First-principles data

crystal & space group & case & functional & remark & lattice thermal conductivity at 300 K with defect scattering from the mass difference only [W/m·K] \\
\hline
4H-SiC & P63mc & Ta on C's site, 4H polytype, quasi-cubic (k) C site, charge +1, Ta relaxed off the site, no free-carrier scattering, 1e20 defects/cm³, averaged over directions & r²SCAN + T-matrix and Boltzmann transport & this method missed its lab check on dopants that give free carriers & 134 \\